Simulation summary

B_Si defect at film site 11 of Si/a-Ti0.50Si0.50 interface sample 8 (coordination environment: 7 Ti, 2 Si)
functional: a tunnelling model on r2SCAN (VASP, relaxed, force limit: 0.01)
log10(contact resistivity in ohm-cm²): -8.84